Computed values

We ran PBE+D3 on a (111)-oriented film of CdMg₃ (thickness of about 8 Å, with substitution of the outermost Cd by Ag) and found that its work function is 3.82 eV.
We ran r2SCAN on the (100) face of umangite (Cu₃Se₂) (6.4 Å thin film) and found that its work function is 5.54 eV.
When CuPdSn₂(010) (Pnnm) (3.5 Å thin film) is calculated with PBEsol, the work function is 4.35 eV.
When NiRuSi₄(100) (C2/m) (12.4 Å thin film) is calculated with PBEsol, the work function is 5.03 eV.
When hexagonal tungsten disilicide(0001) (P6₂22) (13.3 Å thin film) is calculated with HSE06, the work function is 4.23 eV. Experiment gives WSi2 (I4/mmm) a work function of 4.62 eV.
When COW₂(112̄0) (P3m1) (4.4 Å thin film) is calculated with PBEsol, the work function is 3.62 eV.
When GeSi₃TiV(100) (C2) (8.3 Å thin film) is calculated with WC, the work function is 4.21 eV.
We ran r2SCAN+rVV10 on a (101̄0)-oriented film of NbP₃Ta₂ (approximately 10 Å in thickness, {11-20}-oriented in the parent hexagonal frame, molybdenum in place of the outermost tantalum) and found that its work function is 4.53 eV.
When a (311)-oriented film of gold (thickness of about 9 Å, with substitution of the outermost Au by Ag) is calculated with PBE, the work function is 4.38 eV.
When MoSi₄W(100) (C2/m) (11.7 Å thin film) is calculated with PBEsol, the work function is 4.50 eV.
We ran PBEsol on the (001) surface of Pt2Pd3 (Immm) (13.9 Å film) and found that its work function is 4.94 eV.
We ran AM05 on a Li(Mg) center in a sheet of magnesium iodide (substitution level 1/12) and found that its work function is 6.36 eV.